Simulation summary

crystal	case	method	remark	result
dried amorphous SiO2, with strained, exposed Si and 1.4 free OH per nm²	C atom (bonded to 3 H and Si; C-Si 1.85 Å) of intact adsorbed SiMe3(NMe2), coverage 0.69 per nm²	PBEsol ΔSCF on r2SCAN+rVV10 geometries	its lab check passed, but had no case like this; one small patch, and a learned potential made the glass; the surface is metastable, as it has a lower form	C 1s XPS binding energy referred to the vacuum level of the surface before adsorption and calibrated to a single measured peak 289.84 eV
bare Ru(0001) surface	C atom (in CHO2; bonded to 2 O, and to Ru of the surface) of reacted HCOOH (split into CHO2 (on Ru) and H (on Ru)), coverage 0.99 per nm²	r2SCAN ΔSCF on r2SCAN+rVV10 geometries	other products may be lower	C 1s core-level binding energy (CLBE, Fermi-level reference, aligned to one measured peak) 286.68 eV
HfO₂ (amorphous, 6.7 surface OH per nm²)	C atom (bonded to 2 H, N and C; one of 2 alike) of intact adsorbed trimethyl(pyrrolidino)silane, coverage 0.84 per nm²	r2SCAN ΔSCF on r2SCAN+rVV10 geometries	its lab check passed, but had no case like this; one small patch, and a learned potential made the glass	C 1s XPS binding energy referred to the vacuum level of the surface before adsorption and calibrated to a single measured peak 289.91 eV
Al₂O₃ (amorphous, 7.2 surface OH per nm²)	C atom (in C2H2; bonded to H and C, and to Al of the surface) of reacted C2H2 (turned into C2H3O (with OH from the slab, on Al)), coverage 0.90 per nm²	r2SCAN ΔSCF on r2SCAN+rVV10 geometries	one small patch, and a learned potential made the glass; the surface is metastable, as it has a lower form; other products may be lower	C 1s XPS binding energy referred to the vacuum level of the surface before adsorption and calibrated to a single measured peak 288.08 eV
bare Rh(111) surface	C atom (bonded to 2 H, O and C; one of 4 alike) of intact adsorbed Si(OEt)4, coverage 1.01 per nm²	r2SCAN ΔSCF on r2SCAN+rVV10 geometries	its lab check passed, but had no case like this; the hole is probably overscreened in this small cell	C 1s core-level binding energy (CLBE, Fermi-level reference, aligned to one measured peak) 286.74 eV